Formula  Case  Functional  Remark  Result
gas-phase reaction WO2F2 → WO2F + F  -  ωB97M-V//PBE0-D3(BJ)  -  bond dissociation enthalpy at 298 K 577.0 kJ/mol; Gibbs energy of reaction at 298 K and 1 bar 531 kJ/mol; Gibbs energy of reaction at 500 K and 1 bar 500 kJ/mol; Gibbs energy of reaction at 700 K and 1 bar 469 kJ/mol
the gas-phase reaction Fe(acac)3 → Fe(acac)2 + acac  acac: acetylacetonato  PBE0-D3(BJ)  not checked against measurements; a ground state's spin is unsure  bond dissociation enthalpy at 298 K 200.1 kJ/mol; reaction entropy at 298 K and 1 bar 198 J/(mol K)
the gas-phase reaction MgCl(SH) → MgCl + SH  -  ωB97M-V//PBE0-D3(BJ)  not checked against measurements  bond dissociation enthalpy at 298 K 351.9 kJ/mol; Gibbs energy of reaction at 298 K and 1 bar 314 kJ/mol; Gibbs energy of reaction at 500 K and 1 bar 287 kJ/mol; Gibbs energy of reaction at 700 K and 1 bar 260 kJ/mol
the gas-phase reaction ZrCl2(OiPr)2 → ZrCl(OiPr)2 + Cl  -  PBE0-D3(BJ)  not checked against measurements  bond dissociation enthalpy at 298 K 494.5 kJ/mol; reaction entropy at 298 K and 1 bar 138 J/(mol K)
the gas-phase reaction SnCl3(OEt) → SnCl2(OEt) + Cl  -  PBE0-D3(BJ)  -  bond dissociation enthalpy at 298 K 344.3 kJ/mol; reaction entropy at 298 K and 1 bar 140 J/(mol K)
gas-phase reaction SeMe(OiPr) → SeMe + OiPr  -  ωB97M-V//PBE0-D3(BJ)  not checked against measurements  bond dissociation enthalpy at 298 K 222.6 kJ/mol; Gibbs energy of reaction at 298 K and 1 bar 173 kJ/mol; Gibbs energy of reaction at 500 K and 1 bar 138 kJ/mol; Gibbs energy of reaction at 700 K and 1 bar 103 kJ/mol
gas-phase reaction Pd(nacnac)2 → Pd(nacnac) + nacnac  nacnac: N,N'-dimethyl-2,4-pentanediiminato  ωB97M(2)//PBE0-D3(BJ)  not checked against measurements  bond dissociation enthalpy at 298 K 335.2 kJ/mol
gas-phase reaction La(nacnac)3 → La(nacnac)2 + nacnac  nacnac: N,N'-dimethyl-2,4-pentanediiminato  PBE0-D3(BJ)  not checked against measurements; the functionals disagree widely  bond dissociation enthalpy at 298 K 413.6 kJ/mol; reaction entropy at 298 K and 1 bar 220 J/(mol K)
the gas-phase reaction SiF4(PH3) → SiF4 + PH3  -  ωB97M(2)//PBE0-D3(BJ)  not checked against measurements; a ligand is only loosely held  bond dissociation enthalpy at 298 K 2.5 kJ/mol
gas-phase reaction AlMe2(OSiH3) → AlMe2 + OSiH3  -  ωB97M-V//PBE0-D3(BJ)  not checked against measurements  bond dissociation enthalpy at 298 K 576.8 kJ/mol; Gibbs energy of reaction at 298 K and 1 bar 537 kJ/mol; Gibbs energy of reaction at 500 K and 1 bar 506 kJ/mol; Gibbs energy of reaction at 700 K and 1 bar 476 kJ/mol
gas-phase reaction Ba(iPr-fmd)2 → Ba(iPr-fmd) + iPr-fmd  iPr-fmd: N,N'-diisopropylformamidinato  r2SCAN-D4//PBE0-D3(BJ)  not checked against measurements  bond dissociation enthalpy at 298 K 383.2 kJ/mol
gas-phase reaction GeMe3(nBu) → GeMe3 + nBu  -  r2SCAN-D4//PBE0-D3(BJ)  -  bond dissociation enthalpy at 298 K 294.9 kJ/mol
gas-phase reaction GeH2(PH3) → GeH2 + PH3  -  CCSD(T)//PBE0-D3(BJ)  not checked against measurements  bond dissociation enthalpy at 298 K 80.4 kJ/mol
gas-phase reaction NbCl5(NH2Me) → NbCl5 + MeNH2  -  ωB97M-V//PBE0-D3(BJ)  not checked against measurements  bond dissociation enthalpy at 298 K 120.9 kJ/mol; Gibbs energy of reaction at 298 K and 1 bar 74 kJ/mol; Gibbs energy of reaction at 500 K and 1 bar 42 kJ/mol; Gibbs energy of reaction at 700 K and 1 bar 10 kJ/mol
gas-phase reaction SiMe3(OtBu) → SiMe2(OtBu) + Me  -  PBE0-D3(BJ)  -  bond dissociation enthalpy at 298 K 372.8 kJ/mol; reaction entropy at 298 K and 1 bar 170 J/(mol K)
the gas-phase reaction BCl3(NHMe2) → BCl3 + HNMe2  -  ωB97M-V//PBE0-D3(BJ)  this method missed its lab check  bond dissociation enthalpy at 298 K 135.0 kJ/mol; Gibbs energy of reaction at 298 K and 1 bar 83 kJ/mol; Gibbs energy of reaction at 500 K and 1 bar 47 kJ/mol; Gibbs energy of reaction at 700 K and 1 bar 13 kJ/mol
gas-phase reaction TaF2Cl3 → TaF2Cl2 + Cl  -  PBE0-D3(BJ)  -  bond dissociation enthalpy at 298 K 386.6 kJ/mol; reaction entropy at 298 K and 1 bar 152 J/(mol K)
gas-phase reaction TiCl4(CO) → TiCl4 + CO  -  r2SCAN-D4//PBE0-D3(BJ)  not checked against measurements  bond dissociation enthalpy at 298 K 4.9 kJ/mol
gas-phase reaction TeMePh → TeMe + Ph  -  ωB97M(2)//PBE0-D3(BJ)  not checked against measurements; spin-orbit coupling is treated only roughly  bond dissociation enthalpy at 298 K 271.9 kJ/mol
gas-phase reaction Zr(iPr)(NMe2)3 → Zr(NMe2)3 + iPr  -  PBE0-D3(BJ)  not checked against measurements  bond dissociation enthalpy at 298 K 253.1 kJ/mol; reaction entropy at 298 K and 1 bar 187 J/(mol K)
gas-phase reaction AlMe2(acac) → AlMe2 + acac  acac: acetylacetonato  r2SCAN-D4//PBE0-D3(BJ)  not checked against measurements  bond dissociation enthalpy at 298 K 562.4 kJ/mol
gas-phase reaction Ni(CO)4 → Ni(CO)3 + CO  -  CCSD(T)//PBE0-D3(BJ)  the program warned about an electronic state  bond dissociation enthalpy at 298 K 124.8 kJ/mol
gas-phase reaction Hf(iPr)(NMe2)3 → Hf(NMe2)3 + iPr  -  ωB97M-V//PBE0-D3(BJ)  not checked against measurements  bond dissociation enthalpy at 298 K 297.4 kJ/mol; Gibbs energy of reaction at 298 K and 1 bar 241 kJ/mol; Gibbs energy of reaction at 500 K and 1 bar 201 kJ/mol; Gibbs energy of reaction at 700 K and 1 bar 162 kJ/mol
gas-phase reaction AlBr3(SMe2) → AlBr3 + Me2S  -  PBE0-D3(BJ)  this method missed its lab check  bond dissociation enthalpy at 298 K 128.1 kJ/mol; reaction entropy at 298 K and 1 bar 159 J/(mol K)
the gas-phase reaction GaCl2(OSiMe3) → GaCl2 + OSiMe3  -  ωB97M-V//PBE0-D3(BJ)  not checked against measurements  bond dissociation enthalpy at 298 K 427.4 kJ/mol; Gibbs energy of reaction at 298 K and 1 bar 372 kJ/mol; Gibbs energy of reaction at 500 K and 1 bar 332 kJ/mol; Gibbs energy of reaction at 700 K and 1 bar 292 kJ/mol
gas-phase reaction InH2(CF3) → InH(CF3) + H  -  CCSD(T)//PBE0-D3(BJ)  not checked against measurements  bond dissociation enthalpy at 298 K 298.4 kJ/mol
the gas-phase reaction GaCl2I → GaClI + Cl  -  PBE0-D3(BJ)  not checked against measurements  bond dissociation enthalpy at 298 K 385.8 kJ/mol; reaction entropy at 298 K and 1 bar 140 J/(mol K)
gas-phase reaction GeH2Et2 → GeHEt2 + H  -  r2SCAN-D4//PBE0-D3(BJ)  -  bond dissociation enthalpy at 298 K 344.0 kJ/mol
the gas-phase reaction LaCl2(OiPr) → LaCl2 + OiPr  -  ωB97M-V//PBE0-D3(BJ)  not checked against measurements  bond dissociation enthalpy at 298 K 501.8 kJ/mol; Gibbs energy of reaction at 298 K and 1 bar 455 kJ/mol; Gibbs energy of reaction at 500 K and 1 bar 419 kJ/mol; Gibbs energy of reaction at 700 K and 1 bar 383 kJ/mol
gas-phase reaction AsCl2(OiPr) → AsCl2 + OiPr  -  ωB97M-V//PBE0-D3(BJ)  not checked against measurements  bond dissociation enthalpy at 298 K 314.5 kJ/mol; Gibbs energy of reaction at 298 K and 1 bar 258 kJ/mol; Gibbs energy of reaction at 500 K and 1 bar 218 kJ/mol; Gibbs energy of reaction at 700 K and 1 bar 178 kJ/mol
gas-phase reaction TaF5(PH3) → TaF5 + PH3  -  ωB97M(2)//PBE0-D3(BJ)  not checked against measurements  bond dissociation enthalpy at 298 K 59.7 kJ/mol
gas-phase reaction AlCl2(acac) → AlCl(acac) + Cl  acac: acetylacetonato  ωB97M-V//PBE0-D3(BJ)  not checked against measurements  bond dissociation enthalpy at 298 K 538.7 kJ/mol; Gibbs energy of reaction at 298 K and 1 bar 496 kJ/mol; Gibbs energy of reaction at 500 K and 1 bar 466 kJ/mol; Gibbs energy of reaction at 700 K and 1 bar 436 kJ/mol